polar orthorhombic (space group No. 29) ZrO2 with Ce on 12.5% of cation sites, the dopants arranged to fill adjacent cation planes normal to c in turn (unstrained Zr28Ce4O64 supercell) was studied in GGA-PBEsol, where its ⟨ε^S⟩, static relative permittivity equals 30.4, its static dielectric constant along the long a axis at fixed strain equals 25.1, its low-frequency dielectric constant along [010], clamped cell equals 31.2 and its static relative permittivity ε_r along the polar c-axis at constant strain equals 35.0.
the gas-phase EI fragmentation pathway NbF2Cl2 + e⁻ → NbF2Cl + Cl⁺ + 2e⁻ was studied in ωB97M-V//ωB97X-D3(BJ) (remark: not checked against measurements), where its thermochemical threshold E_th(0 K) equals 17.04 eV.
Within RPBE on rescaled r2SCAN cells, amorphous TaN (non-spin-polarized) (remark: not checked against measurements; a learned potential made the glass) is found to have a mass per unit volume of 13.02 g/cm^3.
A F_{O} center in cubic yttrium(III) oxide (lowest-energy configuration for each charge state) was studied in HSE (remark: not checked against measurements), where its relaxation volume (charge state -1, electron reservoir at the VBM) equals 6.2 Å^3, its relaxation volume for q = -1, E_F at the CBM equals 1.6 Å^3, its lowest (most negative or least positive) strain derivative of the formation energy among defect orientations, (001) biaxial tension, charge state -1, Fermi level at the valence band maximum equals -71 meV/%, its upper bound over defect orientations of the formation energy change per unit tensile biaxial strain in the (001) plane, charge -1, Fermi level at VBM equals -49 meV/%, its rate of change of the formation energy with uniaxial-stress tensile strain along [110], q = -1, Fermi energy at the valence band edge, lowest value over orientations equals -29 meV/% and its maximum strain derivative of the defect formation energy over orientations, uniaxial tension along [110], charge state -1, Fermi level at the VBM equals -15 meV/%.
The etch step (*O)2SiF2 + H2O(g) → (*O)SiF2(OH) + *OH (H2O breaking the Si-O back bond; once the site has reacted with 1 HF) on amorphous SiO2 with 4.1 OH per nm² (at a site where one Si atom starts bonded to F at 1.57, F at 1.57, O at 1.61, O at 1.61 Å, 1.45 nm² cell) was studied in HSE06-D3(BJ)//r2SCAN+rVV10 (remark: not checked against measurements; one patch of a glass that a learned potential made; one site of one small amorphous model; the surface is metastable, as it has a lower form), where its E_ads before reaction (negative = bound) equals -0.76 eV, its reaction energy ΔE_r from the isolated reactants to the product equals -0.37 eV and its reaction energy relative to the separated reactants, at the most favorable site found equals -0.58 eV.
Within harmonic transition-state theory on rev-vdW-DF2, loss of H from cyclo[C(CH(CH3)2)CH2CH2CH(CH3)CH2CH2]* to the surface, giving cyclo[C(CH(CH3)2)CH2CH2CH(CH3)CH2CH]* + H*, on Ru(10-15) (remark: this method missed its lab check on barriers) is found to have a log10 of the rate constant of the forward reaction in s⁻¹ at 200 °C of 13.0, a log10 of the rate constant of the forward reaction in s⁻¹ at 300 °C of 13.1, a log10 of the rate constant of the forward reaction in s⁻¹ at 400 °C of 13.1 and a 300 °C reverse rate constant per site at unit coverages, log10(k/s⁻¹) of 5.6.
Within RPBE//rev-vdW-DF2, *CHC → *C2 + *H over Mo(110) (remark: not checked against measurements) is found to have a reaction energy at infinite separation of the adsorbed species of -0.10 eV.
the reactant-side complex (gas-phase oxidative addition, IrCl(CO)2 + SiH2Cl2 → Ir(SiH2Cl)Cl2(CO)2) (calculated as a singlet) was studied in PW6B95-D3(BJ)//ωB97X-D3(BJ) (remark: not checked against measurements), where its H(298 K) − ΣH(free reactants, 298 K) equals -66.8 kJ mol⁻¹.
Within HSE06 + Boltzmann transport with a constant mean free path, skutterudite LaOs4As12 (r2SCAN-relaxed structure) (remark: the same calculation in r2SCAN missed its lab check) is found to have an apparent Hall density at T = 295 K based on the magnitude of the average R_H of 0.339 ×10²² cm⁻³ and a Hall mobility at 295 K divided by the mean free path in nm of 5.50 cm² V⁻¹ s⁻¹.
Within PBEsol on r2SCAN+rVV10 geometries, a free-standing (-111) film of 5 cation layers cut from monoclinic (P21/c) HfO2 (with 2 × (O replaced by 2 F) on each face per 44 Å² cell) (remark: not checked against measurements) is found to have an E_surf (mean of both faces, relative to the crystal and free HF and H2O at 0 K) of -0.18 J/m^2, an energy with respect to the bulk monoclinic (P21/c) phase and isolated HF and H2O molecules at 0 K of -48.6 meV per cation, a ΔE_rxn per O exchanged for 2 F (clean-slab reference, HF consumed, H2O formed, negative if favored) of -1.845 eV and an absolute vacuum-level difference between the two surfaces of 0.00 eV.
An O atom (bonded to 2 Ga and 1 Zn; 3.85 Å from the defect) at an O vacancy (charge +2; the missing O was bonded to 1 Ga and 2 Zn; nearest metals Ga at 2.0 Å, Ga at 3.0 Å, Zn at 3.0 Å, Zn at 3.0 Å and Ga at 3.1 Å) in amorphous InGaZnO4 quenched at 270 K/ps was studied in LAK on r2SCAN geometries (remark: such values missed their lab check; a learned potential made the glass; includes a lasting rearrangement of the glass), where its C_Q (e²qQ/h) of ¹⁷O equals 5.17 MHz.
gaseous MgEt(OH) (name: ethyl(hydroxo)magnesium) was studied in ωB97M-V//ωB97X-D3(BJ), where its contribution of carbon 2p atomic orbitals to the molecular orbital that loses an electron on vertical ionization equals 70 %, its contribution of hydrogen 1s atomic orbitals to the molecular orbital that loses an electron on vertical ionization equals 11 %, its contribution of magnesium 3s atomic orbitals to the molecular orbital that loses an electron on vertical ionization equals 11 % and its rms radius of the orbital vacated by ionization without geometry relaxation equals 1.5 Å.
the cleavage of the Si-N bond in Si(NH2)2(OH)-NHSiH3 (a Si3N4 model cluster) by aqueous F⁻ (3 additional explicit water molecules, 1 M etchant, associative mechanism) was studied in ωB97M-V/SMD//B3LYP-D4 (remark: this method missed its lab check; ωB97M-V's Si-N barriers are far below those from measured etch rates), where its effective activation Gibbs energy at 25 °C (maximum rise above the lowest preceding minimum, reactants included) equals 71.6 kJ mol⁻¹, its log10 of the Eyring rate constant per bond (s⁻¹) at 25 °C and 1 M etchant equals 0.2 and its decimal logarithm of the second-order Eyring rate coefficient per bond in dm³ mol⁻¹ s⁻¹ at 25 °C and infinite dilution equals 0.2.
the gas-phase reaction SiCl3OCH(CH2N(CH3)2)(CH3) → CH3N(CH3)CH2CHCH2 + SiCl3OH was studied in r2SCAN-D4//PBE0-D3(BJ) (remark: not checked against measurements), where its reaction enthalpy Δ_rH at T = 298 K equals 78.9 kJ mol⁻¹.
Pca2₁ Hf0.5Zr0.5O2 with 6.25% Ti on the cation sites ((001) film with ε_xx = ε_yy = -1% in the film plane, one Hf15Zr15Ti2O64 SQS supercell, homogeneous reversal via space group Pbcm, O atoms traversing the cation planes) was studied in GGA-PBEsol (remark: the same calculation in r2SCAN+rVV10 missed its lab check; real films switch at far lower fields), where its intrinsic coercive field for forward switching, from the steepest slope of the energy path equals 15.9 MV/cm and its backward-switching intrinsic E_c, from the steepest gradient of the energy–polarization path equals 15.9 MV/cm.
Within LDA, La-substituted wurtzite GaN (33.3% cation-site substitution) ((0001) film, ε_xx = ε_yy = 0%, single SQS cell (Ga32La16N48), single ferroelectric domain) (remark: not checked against measurements) is found to have a piezoelectric tensor element e33 of 1.15 C/m², a piezoelectric tensor element e31 of -1.25 C/m², a piezoelectric tensor element e15 of -0.85 C/m² and an effective thin-film piezoelectric coefficient e31,f of -1.82 C/m².
an Sc-rich APB in CsCl-structure ScAl, boundary plane (1 0 0), APB vector 1/2[1 -1 1] was studied in r²SCAN (remark: without spin, though a magnetic state lies lower), where its excess volume per area (against the perfect crystal with as many atoms) equals 0.63 Å, its smallest distance between two Al atoms equals 3.37 Å, its d_min(Al-Sc) equals 2.92 Å and its smallest distance between two Sc atoms equals 3.22 Å.
Within HSE06-D3//r2SCAN+rVV10, NbCl5 adsorbed on the clean anatase TiO2(101) surface (coverage 0.86 per nm², reacted: split into NbCl4 (on O and Ti) and Cl (on Ti), 1 Nb-Cl bond opened) (remark: not checked against measurements; other products may be lower) is found to have a reactive adsorption energy E_ads vs. gas-phase adsorbate (more negative = stronger binding) of -2.81 eV.
a free pair of neutral strontium and lead atoms (lowest potential curve found, separated-atom asymptote set to zero) was studied in scalar-relativistic Hartree-Fock (remark: not checked against measurements; lacks spin-orbit coupling, which matters here), where its two-body interaction energy at 1.8 Å separation equals 17.23 eV, its two-body interaction energy at 2 Å separation equals 9.224 eV, its two-body interaction energy at 2.2 Å separation equals 4.997 eV, its two-body interaction energy at 2.4 Å separation equals 2.160 eV, its two-body interaction energy at 2.6 Å separation equals 0.490 eV and its two-body interaction energy at 2.8 Å separation equals -0.414 eV.
The etch step (*Ge)(*GeH)GeF2 + HCl(g) → (*Ge)GeClF2 + *GeH2 (HCl breaking the Ge-Ge chain bond; once the site has reacted with 1 HF) on H-covered Ge(110) with one adatom bound to each topmost Ge (supercell cross-section 1.36 nm²) was studied in transition-state theory on HSE06-D3(BJ)//r2SCAN+rVV10 with a ωB97M-V cluster correction (remark: r2SCAN+rVV10 missed its lab check on barriers), where its common logarithm of the rate in s⁻¹ per empty site for crossing the barrier from the gas at 1 Torr and 25 °C equals -26.0, its common logarithm of the rate in s⁻¹ per empty site for crossing the barrier from the gas at 1 Torr and 250 °C equals -13.6, its common logarithm of the rate in s⁻¹ per empty site for crossing the barrier from the gas at 1 Torr and 600 °C equals -6.9, its log₁₀ of the surface reaction rate constant k (s⁻¹) from the adsorbed state at 25 °C equals -19.8 and its log₁₀ of the surface reaction rate constant k (s⁻¹) from the adsorbed state at 250 °C equals -6.1.
an uncharged 180° domain wall in a CuInP2S6-type monolayer of CuInP2S6 (started between two rows of mobile ions, two walls per 4 cells) was studied in GGA-PBEsol (remark: not checked against measurements; the wall may be at a saddle, and functionals differ widely), where its domain-wall energy per unit length (negative when stripes are favoured) equals -5.48 meV/Å, its wall width (from the steepest gradient between rows) equals 5.3 Å and its polar displacement ratio u_max/u_0 (peak between walls over uniform layer) equals 1.01.
Within ωB97X-D3(BJ), the transition state of the gas-phase ligand exchange SnCl4 + SiH2Cl2 → SnHCl3 + SiHCl3 (singlet path) is found to have an absolute frequency of the imaginary mode of 120 1/cm, a bond length d_Sn–Si of the additional bond between the two reacting species of 3.16 Å, a bond order (Mayer) of the additional Sn···Si bonding interaction between the reactants of 0.15 and a sum of Hirshfeld charges on the atoms of the first reactant of 0.05 e.
Within DD-PBE0 + transition-state theory with r2SCAN prefactors, O-vacancy defect in an a-In-Zn-O film composition of In:Zn = 1:2 (atomic) (sample-averaged) (remark: a learned potential made the glass; not checked against measurements) is found to have a log10 of the effective defect diffusivity in cm²/s at 100 °C, Fermi level at the conduction band minimum, including trapping at charge 0 of -17.9, a log10 of the effective defect diffusivity in cm²/s at 200 °C, Fermi level at the conduction band minimum, including trapping at charge 0 of -14.3, a log10 of the effective defect diffusivity in cm²/s at 300 °C, Fermi level at the conduction band minimum, including trapping at charge 0 of -12.1 and a log10 of the effective defect diffusivity in cm²/s at 400 °C, Fermi level at the conduction band minimum, including trapping at charge 0 of -10.5.
Within r²SCAN, V_Co–V_Si complex in CoSi2 (cobalt disilicide) [Fm-3m] (remark: not checked against measurements; the vibrations may not be converged with the k-points; the vibrations' electronic state is unsure) is found to have an attempt frequency from Vineyard theory of 13 THz.